Computed values

MgSc2Fe (P4/mmm), -2% biaxial strain in the (001) plane; SevenNet-0 (machine-learned potential) (remark: without LO-TO splitting); highest-frequency Γ mode without LO–TO splitting 187 cm⁻¹
Zr4Cu intermetallic (C2/m, monoclinic); PET-OMAD-S (machine-learned potential) (remark: without LO-TO splitting); highest-frequency Γ mode without LO–TO splitting 186 cm⁻¹
Ti2BiAs (titanium bismuth arsenide) (R-3m, rhombohedral); PET-MAD-S 1.6 (machine-learned potential) (remark: without LO-TO splitting); highest-frequency Γ mode without LO–TO splitting 302 cm⁻¹
Y2InGaAl3P7 (Cm, monoclinic); PET-OMat-S+D3(BJ) (machine-learned potential) (remark: without LO-TO splitting); highest-frequency Γ mode without LO–TO splitting 442 cm⁻¹
InAl2C (indium aluminum carbide) (P63/mmc, hexagonal); PBEsol (remark: without LO-TO splitting); highest-frequency Γ mode without LO–TO splitting 572 cm⁻¹
Mg2CoCuO6 (magnesium cobalt copper oxide) (R3, rhombohedral); PET-OMat-S (machine-learned potential) (remark: without LO-TO splitting); highest-frequency Γ mode without LO–TO splitting 574 cm⁻¹
MgCr5Se8 (magnesium chromium selenide) (F-43m, cubic); PET-OMat-S (machine-learned potential) (remark: without LO-TO splitting); highest-frequency Γ mode without LO–TO splitting 287 cm⁻¹
Cd6STe5 (C2/m, monoclinic); MACE-MPA-0 (machine-learned potential) (remark: without LO-TO splitting); highest-frequency Γ mode without LO–TO splitting 164 cm⁻¹
Y3Co7Ni2 intermetallic (R-3m, rhombohedral); r2SCAN (remark: doubtful; without LO-TO splitting); highest-frequency Γ mode without LO–TO splitting 281 cm⁻¹
Cd7Se3Te4 (R3m, rhombohedral); Stillinger-Weber (force field) (remark: without LO-TO splitting); highest-frequency Γ mode without LO–TO splitting 243 cm⁻¹
USi3 (uranium silicide) (Pm-3m, cubic), under biaxial strain of +0.5% in the (001) plane; PET-OMat-S (machine-learned potential) (remark: without LO-TO splitting); highest-frequency Γ mode without LO–TO splitting 330 cm⁻¹
CoCu3 (P4/nmm); PBEsol (remark: without LO-TO splitting); highest-frequency Γ mode without LO–TO splitting 279 cm⁻¹
Ti3In5 intermetallic (Pmmm, orthorhombic); PET-OMat-S (machine-learned potential) (remark: without LO-TO splitting); highest-frequency Γ mode without LO–TO splitting 244 cm⁻¹
Hf2V3Rh intermetallic (R-3m, rhombohedral); HSE06 (remark: without LO-TO splitting); highest-frequency Γ mode without LO–TO splitting 344 cm⁻¹
BaLa2Se3 (barium lanthanum selenide) (P-3m1, trigonal); PBEsol (remark: without LO-TO splitting); highest-frequency Γ mode without LO–TO splitting 183 cm⁻¹
Be4MgTe5 (beryllium magnesium telluride) (I-4m2, tetragonal); PET-OMat-S+D3(BJ) (machine-learned potential) (remark: without LO-TO splitting); highest-frequency Γ mode without LO–TO splitting 531 cm⁻¹